Calculated properties

triclinic CrTa$_{17}$N$_{9}$ [P1] by r²SCAN -> total magnetic moment per atom 0.00 Bohr magnetons per atom
orthorhombic Ba$_{3}$Ni$_{2}$O$_{5}$ [P222$_{1}$] by r²SCAN+U -> total magnetic moment per atom 0.00 Bohr magnetons per atom